Al2Se3 monolayer (α-In2Se3 prototype), in a form with sixfold metals and the middle anion centred (AbCaB), on its own relaxed lattice
functional: DFT-LDA
remark: not checked against measurements
energy relative to the polar form: 56.21 meV per 5-atom cell